Computed values

At the r²SCAN with half a core hole level, an O atom (neighbours Ga at 1.85 Å (which has 4 O), Ga at 1.89 Å (4 O), Zn at 1.93 Å (4 O); 3.27 Å from the defect) at an O vacancy (charge +2; the missing O was bonded to 2 In and 1 Zn; nearest metals In at 2.2 Å, Ga at 2.4 Å, Zn at 2.7 Å, Ga at 3.0 Å and In at 3.0 Å) in amorphous InGaZnO4 (1 eV broadening, energy scale calibrated to ZnO's measured peak) (remark: not checked against measurements; a learned potential made the glass) shows an absorption cross-section at the only O K-edge peak of 1.30 Mb.